DFT results

| Crystal | Space group | System | Functional | Remark | Result |
|---|---|---|---|---|---|
| LuPdSi | P63/mmc | - | PBEsol | - | Drude ħω_p (rms average over x, y and z) 5.451 eV; in-plane Drude plasma frequency 4.372 eV; Drude plasma energy ħω_p along the c axis 7.136 eV; orientationally averaged ρλ figure of merit 11.24 10⁻¹⁶ Ω m²; in-plane ρ0 × λ (⊥ c) 17.64 10⁻¹⁶ Ω m²; ρλ along the c-axis 6.514 10⁻¹⁶ Ω m² |
| La3Te2S | P-3m1 | external pressure of 2 GPa | PBEsol | doubtful: two programs disagree under PBEsol | Drude ħω_p (rms average over x, y and z) 3.880 eV; Drude plasma energy ħω_p along the c axis 4.085 eV |
| Sr2Cd2SiGe | P4mm | - | r2SCAN | doubtful | Drude ħω_p (rms average over x, y and z) 1.662 eV; in-plane Drude plasma frequency 2.011 eV; orientationally averaged ρλ figure of merit 111.3 10⁻¹⁶ Ω m²; in-plane ρ0 × λ (⊥ c) 76.39 10⁻¹⁶ Ω m²; ρλ along the c-axis 1317 10⁻¹⁶ Ω m² |
| MgTi3C | Pm-3m | - | PBEsol | - | Drude ħω_p (rms average over x, y and z) 3.370 eV; orientationally averaged ρλ figure of merit 14.50 10⁻¹⁶ Ω m²; polycrystalline Poisson's ratio ν (Hill average) 0.203; polycrystalline P-wave velocity 8.387 km s⁻¹; shear sound speed (polycrystalline) 5.117 km s⁻¹; ΘD (elastic) 682.2 K |
| Ga3NPSb | P3m1 | - | r2SCAN | - | Drude ħω_p (rms average over x, y and z) 2.524 eV; in-plane Drude plasma frequency 2.965 eV; Drude plasma energy ħω_p along the c axis 1.236 eV; orientationally averaged ρλ figure of merit 57.53 10⁻¹⁶ Ω m²; in-plane ρ0 × λ (⊥ c) 43.25 10⁻¹⁶ Ω m²; ρλ along the c-axis 169.4 10⁻¹⁶ Ω m² |
| Hf2Rh | I4/mcm | - | PBEsol | - | Drude ħω_p (rms average over x, y and z) 3.488 eV; in-plane Drude plasma frequency 3.365 eV; Drude plasma energy ħω_p along the c axis 3.721 eV; orientationally averaged ρλ figure of merit 11.36 10⁻¹⁶ Ω m²; in-plane ρ0 × λ (⊥ c) 11.30 10⁻¹⁶ Ω m²; ρλ along the c-axis 11.49 10⁻¹⁶ Ω m² |
| PdRh2Zn | I-4m2 | - | PBEsol | doubtful | Drude ħω_p (rms average over x, y and z) 3.501 eV; in-plane Drude plasma frequency 3.918 eV; ρλ along the c-axis 22.31 10⁻¹⁶ Ω m² |
| In3Li | Pm-3m | same cell size and shape as In3Ga | r²SCAN+D3(BJ)-ATM | - | Drude ħω_p (rms average over x, y and z) 8.799 eV; orientationally averaged ρλ figure of merit 8.832 10⁻¹⁶ Ω m² |
| SrAl5 | F-43m | - | r2SCAN | - | Drude ħω_p (rms average over x, y and z) 6.542 eV; orientationally averaged ρλ figure of merit 9.546 10⁻¹⁶ Ω m² |
| TaMoAsP | Imm2 | same cell size and shape as TaNbAsP | r2SCAN | doubtful | Drude ħω_p (rms average over x, y and z) 3.917 eV |
| NbGa3 | I4/mmm | uniaxial [001] strain of +1.6%, laterally clamped | PBEsol | doubtful | Drude ħω_p (rms average over x, y and z) 2.317 eV; Drude plasma energy ħω_p along the c axis 2.460 eV |
| ScCu4Al | F-43m | - | PBEsol | - | Drude ħω_p (rms average over x, y and z) 1.891 eV; orientationally averaged ρλ figure of merit 56.03 10⁻¹⁶ Ω m²; polycrystalline Poisson's ratio ν (Hill average) 0.293; polycrystalline P-wave velocity 5.777 km s⁻¹; shear sound speed (polycrystalline) 3.124 km s⁻¹; ΘD (elastic) 436.4 K |
| LaRh3Al2 | P6/mmm | same cell size and shape as LaAg3Al2 | r2SCAN | - | Drude ħω_p (rms average over x, y and z) 5.041 eV; in-plane Drude plasma frequency 3.385 eV; Drude plasma energy ħω_p along the c axis 7.303 eV; orientationally averaged ρλ figure of merit 10.91 10⁻¹⁶ Ω m²; in-plane ρ0 × λ (⊥ c) 20.18 10⁻¹⁶ Ω m²; ρλ along the c-axis 5.686 10⁻¹⁶ Ω m² |
| orthorhombic ruthenium diboride | - | ε_biax = +1% in the (010) plane | PBEsol | doubtful: the differences between the cells may be largely numerical noise or rounding | Drude ħω_p (rms average over x, y and z) 3.588 eV; orientationally averaged ρλ figure of merit 18.36 10⁻¹⁶ Ω m² |
| W2IrPt | P4/mmm | - | r2SCAN | - | Drude ħω_p (rms average over x, y and z) 6.280 eV; in-plane Drude plasma frequency 6.915 eV; orientationally averaged ρλ figure of merit 10.36 10⁻¹⁶ Ω m²; in-plane ρ0 × λ (⊥ c) 8.713 10⁻¹⁶ Ω m²; ρλ along the c-axis 16.62 10⁻¹⁶ Ω m² |
| TiIrGe | P63/mmc | - | PBEsol | - | Drude ħω_p (rms average over x, y and z) 5.942 eV; in-plane Drude plasma frequency 4.293 eV; Drude plasma energy ħω_p along the c axis 8.311 eV; orientationally averaged ρλ figure of merit 8.522 10⁻¹⁶ Ω m²; in-plane ρ0 × λ (⊥ c) 16.23 10⁻¹⁶ Ω m²; ρλ along the c-axis 4.370 10⁻¹⁶ Ω m² |
| NbW2Mo | F-43m | - | PBEsol | - | Drude ħω_p (rms average over x, y and z) 7.452 eV; orientationally averaged ρλ figure of merit 7.833 10⁻¹⁶ Ω m²; polycrystalline Poisson's ratio ν (Hill average) 0.306; polycrystalline P-wave velocity 5.525 km s⁻¹; shear sound speed (polycrystalline) 2.922 km s⁻¹; ΘD (elastic) 386.2 K |
| Nb3In | P4/mmm | - | PBEsol | - | Drude ħω_p (rms average over x, y and z) 4.014 eV; in-plane Drude plasma frequency 4.322 eV; Drude plasma energy ħω_p along the c axis 3.315 eV; orientationally averaged ρλ figure of merit 14.60 10⁻¹⁶ Ω m²; in-plane ρ0 × λ (⊥ c) 13.03 10⁻¹⁶ Ω m²; ρλ along the c-axis 19.25 10⁻¹⁶ Ω m² |
| CoInSn4 | P4/mmm | same cell size and shape as CoAuSn4 | r2SCAN | - | Drude ħω_p (rms average over x, y and z) 5.420 eV; in-plane Drude plasma frequency 5.771 eV; Drude plasma energy ħω_p along the c axis 4.636 eV; orientationally averaged ρλ figure of merit 12.04 10⁻¹⁶ Ω m²; in-plane ρ0 × λ (⊥ c) 10.66 10⁻¹⁶ Ω m²; ρλ along the c-axis 16.21 10⁻¹⁶ Ω m² |
| CaZnGe | P4/nmm | same cell size and shape as CaZnSn | r2SCAN | doubtful | Drude ħω_p (rms average over x, y and z) 2.045 eV; in-plane Drude plasma frequency 2.456 eV; Drude plasma energy ħω_p along the c axis 0.688 eV; ρλ along the c-axis 481.1 10⁻¹⁶ Ω m² |
| TiWP2 | P-3m1 | - | r2SCAN | doubtful | Drude ħω_p (rms average over x, y and z) 3.364 eV; in-plane Drude plasma frequency 3.559 eV; Drude plasma energy ħω_p along the c axis 2.934 eV |
| Sr4Zn | Pm-3m | same cell size and shape as Sr4Ag | PBEsol | - | Drude ħω_p (rms average over x, y and z) 2.338 eV; orientationally averaged ρλ figure of merit 21.36 10⁻¹⁶ Ω m² |
| CaZn2Ge2 | C2/m | - | PBEsol | doubtful | Drude ħω_p (rms average over x, y and z) 2.298 eV |
| Ti2Zr2GeSi | P4mm | - | r2SCAN | - | Drude ħω_p (rms average over x, y and z) 3.579 eV; in-plane Drude plasma frequency 3.789 eV; Drude plasma energy ħω_p along the c axis 3.116 eV; orientationally averaged ρλ figure of merit 15.25 10⁻¹⁶ Ω m²; in-plane ρ0 × λ (⊥ c) 13.89 10⁻¹⁶ Ω m²; ρλ along the c-axis 18.99 10⁻¹⁶ Ω m² |